Formula & Space group & Case & Functional & Remark & Result \\
\hline
Ge1 K1 Tl1 & P$\bar{6}$m2 & - & TASK & - & density of states within about 0.2 eV of the Fermi level 0.082 states/eV per atom \\
O6 Sb1 Sc1 Zn2 & R3 & +3.6% uniaxial strain along [0001] & r²SCAN & - & static dielectric constant 19.8 \\
PdPtAgGa & I4/mmm & +2% biaxial strain in the (001) plane, other dimensions held & HSE & - & density of states within about 0.2 eV of the Fermi level 0.228 states/eV per atom; energy relative to the unstrained cell 11.46 meV/atom; mean in-plane stress, positive in tension 5.689 GPa \\
Ca1 Co2 Sb1 Si1 & I4mm & - & RPA@r2SCAN & - & formation energy -0.40 eV per atom \\
Ba1 Bi1 Ca1 Si1 & Pmmm & - & PBEsol+D3(BJ) & - & density of states within about 0.2 eV of the Fermi level 0.538 states/eV per atom; mean Fermi velocity 6.903 10⁵ m/s \\
Al3 Ca2 In1 O8 & Pm & - & MACE-MPA-0 (machine-learned potential) & - & formation energy -2.86 eV per atom \\
Al5N2As3 & I-4m2 & - & optB88-vdW & - & computed smallest direct gap 1.262 eV \\
Ti2MoGeSi5 & C2 & - & GGA-PBEsol & without LO-TO splitting & highest zone-center phonon frequency 408 cm⁻¹ \\